DFT results

thermal (plasma-free) ALD of Ru on Ru(0001), RuO4 + CH3CH2OH chemistry, doses: 10 Pa for 2 s then 100 Pa for 10 s, with 5 s purges / a mean-field microkinetic model on r2SCAN+rVV10//rev-vdW-DF2 (worse than guessing on published processes) (remark: this model missed its lab check; no growth of Ru, with solid RuO2 favoured; that may be false, as this functional puts deposition too far uphill) / net areal density of Ru atoms added per cycle at 100 °C 0.00 atoms/nm² / net areal density of Ru atoms added per cycle at 200 °C 0.00 atoms/nm² / net areal density of Ru atoms added per cycle at 300 °C 0.00 atoms/nm² / net areal density of Ru atoms added per cycle at 400 °C 0.00 atoms/nm²